Calculated properties

1. m-HfO2, Mo_Hf, charge -1, spin 3/2, about C1 symmetry, nucleus: Hf with 7 O at 2.05 to 2.24 Å, 3.16 Å from the atom with the most spin: DD-PBE0 on HSE06 geometries (remark: hardly checked against measurements for such a metal; the isotropic part lacks core polarization) Hf-177 isotropic HFCC 7.75 MHz, axial part (A∥ − A_iso)/2 of the ¹⁷⁷Hf hyperfine tensor -0.17 MHz